Simulation summary

At the DFT-r2SCAN level, a (112)-oriented tetragonal Mg3HfIr4 surface (P4/mmm) shows a surface energy of 2.10 J/m².

At the perturbation theory (r2SCAN) level, orthorhombic LiGaTeS (Pna21) (temperature: 600, bands: hse06, carriers: electrons, doping: 19) shows an electronic relative permittivity ε_el provided to AMSET of 5.9.

According to Boltzmann equation in r2SCAN, ordered inverse spinel zinc orthostannate (P4122) (temperature: 300) has an orientation-averaged phonon thermal conductivity at 300 K from r²SCAN Boltzmann transport calculations of 9.40 W/m·K, a minimum over directions of the r2SCAN lattice thermal conductivity (LTC) at 300 K of 9.30 W/m·K, a ratio of the largest to the smallest principal lattice thermal conductivity at 300 K calculated with r2SCAN of 1.03, an average frequency-normalised phonon broadening at 300 K at the r2SCAN level of 2.2 % and a ratio of coherence conductivity κ_c to total lattice thermal conductivity κ_L at 300 K (BTE with the r2SCAN functional) of 5.32 %.

At the DFT-r2SCAN level, orthorhombic CaCuSn (Imm2) shows a modulus of elasticity in shear of 38 GPa and a modulus of elasticity in tension of 94 GPa.

At the DFT-r2SCAN level, orthorhombic Zn2GaO2N (Cmc21) (temperature: 300, grain: 20) shows a lattice contribution to the c-axis thermal conductivity at 300 K from Boltzmann transport theory at the r2SCAN level of 39.48 W/m·K.

At the r2SCAN+rVV10 level, rhombohedral CdIn4Sb4S (R3m) shows a net magnetic moment μ of 0.00 Bohr magnetons per atom.

At the Meep, on r2SCAN with the gap of HSE06 level, wolframite-type magnesium tungstate (P2/c) shows a 365 nm extinction ratio as a wire-grid polarizer of 0.0 dB and a wire-grid transmission for the passed polarisation at 365 nm of 96 %.

According to a learned potential, harmonic, on a structure that the potential relaxed and DFT didn't, orthorhombic silver metasilicate (Cmc21) has a lowest zone-center optical phonon frequency (MLIP, imaginary shown as negative) of 39 cm^-1, a highest Γ-point phonon frequency without LO-TO splitting (machine-learning potential) of 1005 cm^-1, a lowest cell-doubling zone-boundary phonon frequency (MLIP, imaginary modes shown as negative) of 24 cm^-1, an imaginary soft-mode frequency from an ML potential (most negative value, 0 if none) of 0 cm^-1, a highest phonon frequency from a machine-learned interatomic potential of 1050 cm^-1 and an average phonon frequency from a machine-learning interatomic potential of 360 cm^-1.

According to r2SCAN+DMFT at 600 K with a fixed double counting, paramagnetic, from the conductivity under 0.5 eV, Fe2Ir (Cmcm) has a plasma energy from the DMFT conductivity integrated up to 0.5 eV of 5.43 eV.

At the ensemble Monte Carlo (on r2SCAN's valleys corrected by HSE06) level, tetragonal Ag2InBS4 (I-4) shows an electron velocity roll-off from the peak field E_p to 2E_p of 27 %, a peak electron drift velocity of 1.68 10⁷ cm/s, an electric field to reach 90% of the maximum electron drift velocity of 42 kV/cm, an electron drift mobility in the field direction from Monte Carlo simulation of 520 cm² V⁻¹ s⁻¹, an electron peak-velocity field of 58 kV/cm and a mean electron energy ⟨E⟩ (F = 100 kV/cm) of 0.542 eV.

At the DFT-r2SCAN level, triclinic RbMnO2 (P-1) shows a bulk modulus K of 53 GPa.

At the TASK level, tetragonal barium sodium niobate (P4bm) shows a theoretical energy difference ΔE_g between the smallest direct and fundamental band gaps in TASK of 0.03 eV.